DFT results

Task: estimate the LAK with a full core hole on r²SCAN geometries result for the O atom (of those within 4 Å) whose 1s level changes most at an O vacancy (charge 0) in amorphous-phase Ga2O3 (remark: such values missed their lab check; a learned potential made the glass; some sites include a lasting rearrangement of the glass).
Answer: mean O K-edge absorption onset over 17 sites (cross-section threshold 0.25 Mb, 1 eV broadening, calibrated to the measured ZnO peak) 532.46 eV, photon energy at which the O K-edge absorption cross-section rises to 0.25 Mb (lowest of 17 sites, 1 eV broadening, calibrated on the experimental ZnO peak) 531.53 eV, highest site-resolved O K-edge NEXAFS onset (17 sites, threshold of 0.25 Mb, spectra broadened by 1 eV and calibrated to the experimental peak of ZnO) 533.19 eV, 1σ(E_onset) for O K-edge absorption over 17 sites 0.48 eV, mean O K-edge absorption onset over the 12 sites bonded to 3 Ga (cross-section threshold 0.25 Mb, 1 eV broadening, calibrated to the measured ZnO peak) 532.60 eV and mean O K-edge absorption onset over the 3 sites bonded to 4 Ga (cross-section threshold 0.25 Mb, 1 eV broadening, calibrated to the measured ZnO peak) 532.42 eV

Q: What does transition-state theory on optB88-vdW//r²SCAN+rVV10 give for the reaction N-H* + Mo(NMe2)4 → N-Mo(NMe2)3* + HNMe2 (Mo(NMe2)4 = tetrakis(dimethylamido)molybdenum) on β-Si3N4(0001) with mixed OH/NH termination (6.0 and 6.0 groups per nm², respectively) (10 Pa gas pressure, 1.50 nm² cell) (remark: r2SCAN+rVV10 missed its lab check on sticking probabilities; a higher saddle may lie on the way; a structure isn't fully relaxed; an unconfirmed saddle; its electronic state is in doubt; other bonds change too; the product isn't quite the equation's; the slab has a lower form; with estimated vibrations)?
A: The log10 of the site-normalized net reaction rate in s⁻¹ at 150 °C, with competing channels neglected is -6.7, the log10 of the site-normalized net reaction rate in s⁻¹ at 250 °C, with competing channels neglected is -6.2, the log10 of the site-normalized net reaction rate in s⁻¹ at 350 °C, with competing channels neglected is -5.8 and the log10 of the site-normalized net reaction rate in s⁻¹ at 450 °C, with competing channels neglected is -5.5.

Q: What does HSE06 give for H_i-P_Si in orthorhombic Si2N2O (Cmc21) (charge -1, spin 1/2, about C1 symmetry, nucleus: P with 1 O at 1.63 Å and 1 N at 1.76 Å, part of the defect and with the most spin) (remark: this charge is never the stable one; the isotropic part lacks core polarization)?
A: The ³¹P A-tensor principal component of least magnitude is -43.6 MHz, the ³¹P principal hyperfine coupling constant (intermediate in magnitude) is -79.1 MHz and the largest-magnitude principal value of the ³¹P hyperfine tensor is 865 MHz.

Q: What does transition-state theory on ωB97M-V//r²SCAN+rVV10 give for the reaction NH2* → NH* + H* (decomposition of an adsorbed fragment; the group's H moves to a surface Si atom that is two bonds from its site) at two neighbouring top atoms (Si-NH2 and bare Si) on otherwise hydrogen-covered 4H-SiC(0001) (0.98 nm² surface cell) (remark: r2SCAN+rVV10 missed its lab check on barriers)?
A: The decadic logarithm of the kinetic constant for passing over the barrier, k in s⁻¹, at 1100 °C is 6.2, the decadic logarithm of the kinetic constant for passing over the barrier, k in s⁻¹, at 1350 °C is 7.2 and the decadic logarithm of the kinetic constant for passing over the barrier, k in s⁻¹, at 1600 °C is 7.9.

Q: What does ωB97X-D3(BJ) give for the transition state of the gas-phase ligand exchange SiHCl3 + Si2H6 → SiH2Cl2 + SiH3SiH2Cl (singlet path)?
A: The d(Si–Cl) of the breaking bond is 2.44 Å, the Mayer bond order of the breaking Si–Cl bond is 0.55, the d(Si–H) of the breaking bond is 1.68 Å, the Mayer bond order of the breaking Si–H bond is 0.40, the Si-H distance (forming bond) is 1.56 Å and the Mayer bond order between the bond-forming Si and H atoms is 0.54.

Q: What does HSE06 give for interstitial hydrogen near the Si(001)/SiO2 interface (model 2) (0.4 Å deep in the Si from interface 2, bonds to 2 Si at charge +1 vs. 1 Si at charge -1) (remark: one site in one model; a metastable level; this method missed its lab check)?
A: The Et − Ev (0/-1), Si is 0.79 eV, the E_CBM(Si) − ε(0/-1) is 0.34 eV, the trap energy ET − EV for the 0/-1 transition, with respect to the a-SiO2 valence band is 4.52 eV and the EC − Et (0/-1, a-SiO2) is 2.95 eV.

Task: estimate the RPBE//rev-vdW-DF2 result for HCl adsorbed on Si-terminated C54 TiSi2(111) with 8.8 × 10¹⁴ atoms/cm² of predeposited Si (surface cell area 1.36 nm²) (remark: the same calculation in rev-vdW-DF2 missed its lab check on clean surfaces).
Answer: Ead (negative = bound) 0.04 eV and change in adsorption energy relative to the clean surface (positive = weaker binding) 0.01 eV

Q: What does r²SCAN+rVV10 give for cluster of 4 Mg atoms on Cu(111) (most favorable adsorption geometry found, cluster unreacted with the surface) (remark: this method missed its lab check; the program warned about an electronic state)?
A: The binding energy of one atom to the rest of the adsorbed cluster, relative to an isolated adatom (positive if bound) is -0.11 eV.

Q: What does r²SCAN+rVV10 on rescaled rev-vdW-DF2 geometries give for nitrogen ingress at the (110) face of tantalum (θ_N = 1.6 atoms/nm², lowest surface minimum → lowest subsurface minimum ≤ 2.15 Å deep)?
A: The overall barrier height excluding zero-point energy is 1.50 eV.

Task: estimate the LAK ΔSCF on r²SCAN geometries result for a metal with a share of the trapped electrons at interstitial H (charge -1; with two electrons trapped on metals) in low-density amorphous InGaZnO4 (5.53 g/cm³) (remark: not checked against measurements; a learned potential made the glass; without the cell's charged background, about 0.2 eV higher per unit of positive charge; some sites may ionize in a larger cell; some sites aren't minima in HSE06; most sites include a lasting rearrangement of the glass; most sites are probably less stable than at charge +1).
Answer: mean In 3d core-level binding-energy shift over 38 In sites (relative to the In mean in the defect-free film) -0.33 eV, lower end of the range of In 3d binding-energy shifts ΔEb at 38 In sites (zero at the In mean of the film without defects) -0.86 eV, In 3d binding energy minus its mean over In atoms in the defect-free film, highest of 38 sites where the atom in question is In 0.42 eV, In 3d core-level shift (CLS) averaged over the 10 sites with 3 O as bonded neighbours and referenced to the mean In binding energy in the defect-free film -0.32 eV, In 3d core-level shift (CLS) averaged over the 22 sites with 4 O as bonded neighbours and referenced to the mean In binding energy in the defect-free film -0.35 eV and In 3d core-level shift (CLS) averaged over the 5 sites with 5 O as bonded neighbours and referenced to the mean In binding energy in the defect-free film -0.29 eV

Q: What does r2SCAN give for the intrinsic stacking fault on (111) in ZnTe (F-43m) (under 3% tensile strain along the plane's normal, counting the work against that constant stress) (remark: not checked against measurements)?
A: The planar fault energy is 15.4 mJ/m².

Q: What does HSE06 on r²SCAN geometries give for InGaZnO4 (R3m) with Nb on 11.1% of the Ga sites (1.4×10²¹ cm⁻³) (crystal with Ga and Zn in separate layers, periodic array of neutral dopants, at the undoped r2SCAN lattice, site symmetry m, no spin-orbit coupling) (remark: this method missed its lab check; another form is close in energy, and other methods may prefer it)?
A: The calculated Eg(charged) − Eg(neutral) for the undoped host with as many extra electrons in jellium is -0.130 eV, the optical band gap widening (undoped host, same electron concentration, jellium background) is 1.257 eV, the optical effective mass for the same electron doping modelled by a uniform neutralising background instead of dopants is 0.443 m0 and the bare plasma energy of the jellium-doped host at the same electron density is 2.06 eV.